Computed values

rhombohedral CSi<sub>3</sub> (R-3, rhombohedral)
functional: r2SCAN meta-GGA
⟨d<sub>NN</sub>⟩: 1.856 Å
mean C–neighbor distance (4 nearest neighbors): 1.856 Å